We ran GGA-PBE on Ni₃Cu₃Ir₂ [P2/m] (3 + 3 superlattice) and found that its density is 12.51 g/cm³, its mean distance to the nearest neighbour is 2.533 Å, its lattice constant a is 4.547 Å, its lattice constant b is 7.922 Å, its lattice constant c is 8.448 Å and its β of the conventional cell is 100.5 °. When Ga₃Al₃P₄As₂ [Cm] (2 + 2 superlattice) is calculated with GGA-PBEsol, the density is 3.700 g/cm³, the mean distance to the nearest neighbour is 2.375 Å, the lattice constant a is 20.22 Å, the lattice constant b is 3.904 Å, the lattice constant c is 12.82 Å and the β of the conventional cell is 90.00 °. We ran GGA-PBEsol on VTiMo₂Si₄ [Pmm2] and found that its density is 5.922 g/cm³, its mean distance to the nearest neighbour is 2.534 Å, its lattice constant a is 2.907 Å, its lattice constant b is 7.688 Å, its lattice constant c is 5.057 Å and its mean distance from Mo to its 10 nearest neighbours is 2.689 Å. We ran r²SCAN on LaThZn4 [Pmmm] (1 + 1 superlattice) and found that its density is 7.963 g/cm³, its mean distance to the nearest neighbour is 2.810 Å, its lattice constant a is 3.642 Å, its lattice constant b is 4.569 Å, its lattice constant c is 7.925 Å and its mean distance from Th to its 14 nearest neighbours is 3.257 Å. When YScO3 [P-3m1] (2 + 2 superlattice) is calculated with GGA-PBEsol, the density is 5.043 g/cm³, the mean distance to the nearest neighbour is 2.181 Å, the lattice constant a is 3.510 Å, the lattice constant c is 11.23 Å, the mean distance from Y to its 7 nearest neighbours is 2.318 Å and the mean distance from Sc to its 7 nearest neighbours is 2.239 Å. Experimentally, YScO3 (perovskite, Pnma) has a density of 4.931 g/cm³ (from unit-cell volume). We ran GGA-PBEsol on WN [P6₃/mmc] and found that its density is 16.43 g/cm³, its mean distance to the nearest neighbour is 2.160 Å, its lattice constant a is 2.834 Å, its lattice constant c is 11.50 Å and its mean distance from W to its 6 nearest neighbours is 2.178 Å. As measured, WN (hexagonal, P-6m2) has a density of 15940 kg/m³. When Zn₂NiGaSb₂ [P4̄m2] (1 + 1 superlattice) is calculated with GGA-PBEsol, the density is 7.167 g/cm³, the mean distance to the nearest neighbour is 2.584 Å, the lattice constant a is 4.239 Å, the lattice constant c is 6.483 Å, the mean distance from Ni to its 8 nearest neighbours is 2.557 Å and the mean distance from Ga to its 8 nearest neighbours is 2.788 Å. When NiCoSi₄ [P4/mmm] (1 + 1 superlattice) is calculated with GGA-PBEsol, the density is 5.032 g/cm³, the mean distance to the nearest neighbour is 2.301 Å, the lattice constant a is 3.771 Å, the lattice constant c is 5.338 Å, the mean distance from Ni to its 8 nearest neighbours is 2.323 Å and the mean distance from Co to its 8 nearest neighbours is 2.297 Å.